First-principles data

crystal	symmetry	method	modulus of rigidity (G) [GPa]	Young's modulus of elasticity [GPa]
CdC5N4H5Cl3	P21/c, monoclinic	r2SCAN+rVV10	8	21